Computed values

With PBEsol, we obtain for InGaP2 in R3m a cell length a of 3.996 Å and a c of 39.34 Å.